First-principles data

Within rev-vdW-DF2, CH3C(ads) → CH2C(ads) + H(ads) on Si-terminated TaSi2(10-12) is found to have a C-H separation at the saddle point for the dissociating bond of 1.62 Å, a ν_imag of the transition state (magnitude, slab frozen) of 833 cm-1, a net Bader charge on the adsorbate in the activated complex of -1.60 e and a ZPE difference between transition state and initial state of -0.17 eV.
the elementary step CHCHCCHCHC* + * → CCHCHCCHC* + H* on Co(0001) was studied in rev-vdW-DF2, where its C-H separation at the saddle point for the dissociating bond equals 1.68 Å, its ν_imag of the transition state (magnitude, slab frozen) equals 738 cm-1, its net Bader charge on the adsorbate in the activated complex equals -1.40 e and its ZPE difference between transition state and initial state equals -0.12 eV.
Within rev-vdW-DF2, the reaction cyclo[C(CH2CH3)CH2CH2CH2CH2CH2]* → cyclo[C(CH2CH3)CH2CH2CH2CH2CH]* + H* on Ru(10-11) is found to have a C-H separation at the saddle point for the dissociating bond of 1.39 Å, a ν_imag of the transition state (magnitude, slab frozen) of 497 cm-1, a net Bader charge on the adsorbate in the activated complex of -0.12 e and a ZPE difference between transition state and initial state of -0.11 eV.
Within rev-vdW-DF2, the reaction Mo(CH2CHCH2)Cp(CO)2* → Mo(cyclo[CCHCHCHCH])(CH2CHCH2)(CO)2* + H* on Mo(110) (remark: it probably has a faster way to split) is found to have a C-H separation at the saddle point for the dissociating bond of 1.45 Å, a ν_imag of the transition state (magnitude, slab frozen) of 919 cm-1, a net Bader charge on the adsorbate in the activated complex of -3.06 e and a ZPE difference between transition state and initial state of -0.19 eV.
formation of cyclo[C(CCO)CCHCHCH]* and H* from cyclo[C(CCHO)CCHCHCH]* on the Rh(211) facet was studied in rev-vdW-DF2, where its C-H separation at the saddle point for the dissociating bond equals 1.68 Å, its ν_imag of the transition state (magnitude, slab frozen) equals 739 cm-1, its net Bader charge on the adsorbate in the activated complex equals -0.91 e and its ZPE difference between transition state and initial state equals -0.17 eV.
Within rev-vdW-DF2, the elementary step CH3NCH2* + * → CH3NCH* + H* on Ir(111) is found to have a C-H separation at the saddle point for the dissociating bond of 1.20 Å, a ν_imag of the transition state (magnitude, slab frozen) of 111 cm-1, a net Bader charge on the adsorbate in the activated complex of -0.17 e and a ZPE difference between transition state and initial state of -0.12 eV.
the elementary step C2H5* + O* → CH3CH* + OH* on Cu(111) was studied in rev-vdW-DF2, where its C-H separation at the saddle point for the dissociating bond equals 1.43 Å, its H-O bond length in the transition state (forming bond) equals 1.25 Å, its ν_imag of the transition state (magnitude, slab frozen) equals 1575 cm-1, its net Bader charge on the adsorbate in the activated complex equals -1.09 e and its ZPE difference between transition state and initial state equals -0.16 eV.
the elementary step CHCHC(CHC)CHC* + * → CCHC(CHC)CHC* + H* on Ni(111) was studied in rev-vdW-DF2, where its C-H separation at the saddle point for the dissociating bond equals 1.72 Å, its ν_imag of the transition state (magnitude, slab frozen) equals 774 cm-1, its net Bader charge on the adsorbate in the activated complex equals -1.34 e and its ZPE difference between transition state and initial state equals -0.12 eV.
the reaction CH3CH2CH3* → CH3CH2CH2* + H* on Si-terminated IrSi(011) (axes b < a < c) was studied in rev-vdW-DF2, where its C-H separation at the saddle point for the dissociating bond equals 1.45 Å, its ν_imag of the transition state (magnitude, slab frozen) equals 1203 cm-1, its net Bader charge on the adsorbate in the activated complex equals -0.27 e and its ZPE difference between transition state and initial state equals -0.13 eV.
the reaction Ni(tmeda)* → Ni(CH3N(CH3)CH2CHN(CH3)CH3)* + H* on Al/Ni-terminated NiAl(110) (tmeda: tetramethylethylenediamine) was studied in rev-vdW-DF2 (remark: the barrier may be too low, as DFT didn't follow the whole path), where its C-H separation at the saddle point for the dissociating bond equals 1.57 Å, its ν_imag of the transition state (magnitude, slab frozen) equals 876 cm-1, its net Bader charge on the adsorbate in the activated complex equals -0.26 e and its ZPE difference between transition state and initial state equals -0.18 eV.
Within rev-vdW-DF2, the elementary step C2H2* + * → CHC* + H* on W(110) is found to have a C-H separation at the saddle point for the dissociating bond of 1.66 Å, a ν_imag of the transition state (magnitude, slab frozen) of 1056 cm-1, a net Bader charge on the adsorbate in the activated complex of -1.42 e and a ZPE difference between transition state and initial state of -0.17 eV.
Within rev-vdW-DF2, the dissociation of adsorbed cyclo[CH2CH2CHCHCH] into adsorbed CpH and H on the Al/Rh-terminated RhAl(110) surface is found to have a C-H separation at the saddle point for the dissociating bond of 1.56 Å, a ν_imag of the transition state (magnitude, slab frozen) of 586 cm-1, a net Bader charge on the adsorbate in the activated complex of -0.18 e and a ZPE difference between transition state and initial state of -0.17 eV.
Within rev-vdW-DF2, cyclo[C(CHCH3)CHCHCHCH]* → cyclo[C(CHCH2)CHCHCHCH]* + H* on Ni-terminated δ-Ni2Si(100) (axes b < a < c) is found to have a C-H separation at the saddle point for the dissociating bond of 1.63 Å, a ν_imag of the transition state (magnitude, slab frozen) of 804 cm-1, a net Bader charge on the adsorbate in the activated complex of -0.43 e and a ZPE difference between transition state and initial state of -0.11 eV.
Within rev-vdW-DF2, the reaction dmap* → CH3N(CH3)CH2CH(CH2)O* + H* on Al-terminated θ-CuAl2(001) (dmap: 1-dimethylamino-2-propoxide) is found to have a C-H separation at the saddle point for the dissociating bond of 1.62 Å, a ν_imag of the transition state (magnitude, slab frozen) of 1227 cm-1, a net Bader charge on the adsorbate in the activated complex of -1.78 e and a ZPE difference between transition state and initial state of -0.23 eV.
the reaction CH3NCH2CHN(CH2)CH3* → CH3N(CH2)CHCHNCH3* + H* on Co/Si-terminated CoSi(100) was studied in rev-vdW-DF2, where its C-H separation at the saddle point for the dissociating bond equals 1.56 Å, its ν_imag of the transition state (magnitude, slab frozen) equals 1127 cm-1, its net Bader charge on the adsorbate in the activated complex equals -0.84 e and its ZPE difference between transition state and initial state equals -0.20 eV.
CH3CH* → CH3C* + H* on Co/Si-terminated CoSi2(110) was studied in rev-vdW-DF2 (remark: a much lower path may exist), where its C-H separation at the saddle point for the dissociating bond equals 1.63 Å, its ν_imag of the transition state (magnitude, slab frozen) equals 604 cm-1, its net Bader charge on the adsorbate in the activated complex equals -1.26 e and its ZPE difference between transition state and initial state equals -0.15 eV.
Within rev-vdW-DF2, CHCHCHC* ⟶ CCHCHC* + H* at the Al-terminated (110) facet of γ-phase TiAl is found to have a C-H separation at the saddle point for the dissociating bond of 1.65 Å, a ν_imag of the transition state (magnitude, slab frozen) of 971 cm-1, a net Bader charge on the adsorbate in the activated complex of -3.88 e and a ZPE difference between transition state and initial state of -0.16 eV.
the reaction CH* → C* + H* on Si-terminated C54-TiSi2(111) was studied in rev-vdW-DF2, where its C-H separation at the saddle point for the dissociating bond equals 1.61 Å, its ν_imag of the transition state (magnitude, slab frozen) equals 1221 cm-1, its net Bader charge on the adsorbate in the activated complex equals -2.22 e and its ZPE difference between transition state and initial state equals -0.15 eV.
formation of cyclo[CCCHCHCCCHCH]* and H* from cyclo[CCCH2CHCCCHCH]* on the IrAl(110) facet with Al/Ir termination was studied in rev-vdW-DF2, where its C-H separation at the saddle point for the dissociating bond equals 1.50 Å, its ν_imag of the transition state (magnitude, slab frozen) equals 876 cm-1, its net Bader charge on the adsorbate in the activated complex equals -1.78 e and its ZPE difference between transition state and initial state equals -0.16 eV.
Within rev-vdW-DF2, the reaction dmbd* → CH3C(CH2)C(CH2)CH2* + H* on Ru/Si-terminated CsCl-type RuSi(110) (dmbd: 2,3-dimethylbutadiene) is found to have a C-H separation at the saddle point for the dissociating bond of 1.70 Å, a ν_imag of the transition state (magnitude, slab frozen) of 527 cm-1, a net Bader charge on the adsorbate in the activated complex of -0.31 e and a ZPE difference between transition state and initial state of -0.20 eV.
CH3O(ads) → HCHO(ads) + H(ads) on Al-terminated RuAl(100) was studied in rev-vdW-DF2 (remark: a structure isn't fully relaxed), where its C-H separation at the saddle point for the dissociating bond equals 3.03 Å, its ν_imag of the transition state (magnitude, slab frozen) equals 114 cm-1, its net Bader charge on the adsorbate in the activated complex equals -1.35 e and its ZPE difference between transition state and initial state equals -0.19 eV.